Calculated properties

When As on a lattice site (As_C) in hexagonal diamond (carbon) (on 1 of 48 sublattice sites) is calculated with PBEsol, the ΔE_sub is 9.48 eV.